Calculated properties

With r²SCAN, we obtain for a (110) slab of HfZr4N (P-1) (7.4 Å film) a density of states within about 0.2 eV of the Fermi level of 0.926 states/eV per atom. Calculations on the (110) surface of Ti4MoIr5 (P4/mmm) (6.1 Å film) with PBEsol yield a density of states within about 0.2 eV of the Fermi level of 0.995 states/eV per atom. With r²SCAN+SOC, we obtain for a (110) slab of TiPdZn2 (F-43m) (6.5 Å film) a density of states within about 0.2 eV of the Fermi level of 0.810 states/eV per atom. Calculations on YAuSi (P-6m2) with r²SCAN yield a density of states within about 0.2 eV of the Fermi level of 0.482 states/eV per atom and a mean Fermi velocity of 5.369 10⁵ m/s. Calculations on AuSnBi (F-43m) with r²SCAN+SOC (remark: doubtful) yield a density of states within about 0.2 eV of the Fermi level of 0.363 states/eV per atom. With HSE12s, we obtain for a (10-10) slab of ZrPtSi (P6_3mc) (3.6 Å film) a density of states within about 0.2 eV of the Fermi level of 1.001 states/eV per atom. Calculations on the (110) surface of AuGa (Pnma) (6.2 Å film) with SG4 yield a density of states within about 0.2 eV of the Fermi level of 0.280 states/eV per atom. Calculations on a (010) slab of Cr4Ni (Fmmm) (7.7 Å film) with vdW-DF2 yield a density of states within about 0.2 eV of the Fermi level of 1.222 states/eV per atom. With r²SCAN+rVV10, we obtain for a (001) slab of NbPt6Ni2 (C2/m) (11.5 Å film) a density of states within about 0.2 eV of the Fermi level of 1.066 states/eV per atom. Calculations on a (110) thin film of Pd2AgSb (about 9 Å thick (on the ordered crystal's own axes), with Li for the outermost Ag) with r²SCAN (remark: doubtful) yield a density of states within about 0.2 eV of the Fermi level of 0.375 states/eV per atom. With PBEsol, we obtain for La2PdGe2 (C2/m) a density of states within about 0.2 eV of the Fermi level of 0.662 states/eV per atom, a shear modulus (Hill average) of 26.22 GPa, a Young's modulus (Hill average) of 69.89 GPa, a Poisson's ratio (Hill average) of 0.333, a longitudinal speed of sound in a polycrystal of 3.757 km/s and a transverse speed of sound in a polycrystal of 1.881 km/s. Calculations on a (100) slab of Ba2Bi (I4/mmm) (5.2 Å film) with r²SCAN yield a density of states within about 0.2 eV of the Fermi level of 1.344 states/eV per atom. Calculations on the (100) surface of BaZn2InSn (P4/nmm) (7.0 Å film) with r²SCAN+SOC yield a density of states within about 0.2 eV of the Fermi level of 0.459 states/eV per atom. With HSE06, we obtain for the (010) surface of La5RuSn2 (Pbam) (6.2 Å film) a density of states within about 0.2 eV of the Fermi level of 0.720 states/eV per atom. With r²SCAN+SOC, we obtain for NbRu3 (I4/mmm) a density of states within about 0.2 eV of the Fermi level of 1.001 states/eV per atom and a mean Fermi velocity of 4.805 10⁵ m/s. Calculations on a (100) thin film of Hf2TaSi2 (about 14 Å thick (on the ordered crystal's own axes), with Zr for the outermost Hf) with HSE06 yield a density of states within about 0.2 eV of the Fermi level of 0.528 states/eV per atom.